DFT results

- Ti2Ru7 (Fmmm), +1.5% uniaxial strain along [001]: CHGNet 0.3.0 (machine-learned potential) mean atomic volume 14.9 Å3/atom
- HfPt2Se6 (C2/m), on the lattice of TiPt2Se6: r2SCAN+D3(BJ) photon energy at which the absorption coefficient reaches 10 μm⁻¹ 1.200 eV, 589 nm reflectivity 42.18 %, refractive index at a wavelength of 589 nm 3.868, imaginary refractive index (589 nm) 1.750, refractive index at a wavelength of 193 nm 2.006, imaginary refractive index (193 nm) 1.629
- Cu6SnO8 (Fm-3m), at 3 GPa: MGGAC density of states within about 0.4 eV of the Fermi energy 0.429 states/eV per atom
- Sn3Cd3SSe5 (P3m1): PET-OMat-S (machine-learned potential) heat of formation -0.42 eV/atom
- Hf2ZnAl (Pmmm): HISS+SOC density of states within about 0.2 eV of the Fermi energy 0.590 states/eV per atom, ⟨v_F⟩ 3.665 10⁵ m/s
- Sc6Ga2N (Fm-3m): MACE-MPA-0 (machine-learned potential) softest optical mode frequency at q = 0 (negative if unstable) 57.60 cm-1
- orthorhombic KCNS, +2% uniaxial strain along [100]: DFT (LDA) m_e* 0.80 mₑ
- nickel titanium trioxide (R3): DFT (PBEsol) (remark: doubtful: the cell isn't fully relaxed) calculated band-gap energy 0.20 eV
- CaNi2Pd2Al6 (Amm2): PET-OMat-S (machine-learned potential) (remark: without LO-TO splitting) highest phonon wavenumber at q = 0 (without LO–TO splitting) 337 cm-1
- C22H4F8O2 (P-1), at 4 GPa: r2SCAN+D3(BJ) softest optical mode frequency at q = 0 (negative if unstable) 54.32 cm-1
- Cu8Co (I4/mmm): PET-OMat-S (machine-learned potential) mean atomic volume 11.7 Å3/atom
- RbKCu2C4 (P-4m2), at 2 GPa: MGGAC (remark: doubtful) directionally averaged hole effective mass (harmonic mean) 1.125 mₑ
- Au8InSn2 (C2/m), -0.75% biaxial strain in the (001) plane: hybrid DFT (HSE06) calculated band-gap energy 0.00 eV
- copper zinc tin sulphide (Pmn21), +2.4% biaxial strain in the (010) plane: M06-HF calculated minimum direct energy gap 7.114 eV
- HfMoCo2Si4 (Pmmm): rMS-RPBEl density of states within about 0.2 eV of the Fermi energy 0.510 states/eV per atom
- Cd4SSeTe2 (Cmmm): PET-OMAD-S (machine-learned potential) (remark: without LO-TO splitting) highest phonon wavenumber at q = 0 (without LO–TO splitting) 175 cm-1